{"compound": "strontium metasilicate (SrSiO3)", "space_group": "Pna2_1", "system": "(010) facet, 22.5 Å film", "method": "optB86b-vdW", "calculated bandgap energy [eV]": 3.68}
{"compound": "In2TiF6(010) surface", "space_group": "C2/m", "system": "11.3 Å film", "method": "HSEsol", "calculated bandgap energy [eV]": 2.28}